{"formula": "a-SiO2 with an OH site density of 4.1 sites/nm²", "case": "reaction Mo(cht)(CO)3 → Mo(cht)(CO)2* + CO (Mo(cht)(CO)3 = tricarbonyl(cycloheptatriene)molybdenum) at a full inhibitor layer of bis(dimethylamino)dimethylsilane (bound by SiMe2(NMe2)2 + H* → SiC4H12N* + C2H7N; 2.1 per nm²), 1.45 nm² surface unit cell", "xc": "r²SCAN+rVV10", "remark": "an unconfirmed saddle; one patch of a glass that a learned potential made; other bonds change too; the slab has a lower form", "q_Bader of the reacting O atom at the transition state [e]": -1.44, "q_Bader of the reacting Mo atom at the transition state [e]": 1.39, "q_Bader of the reacting C atom at the transition state [e]": 1.09}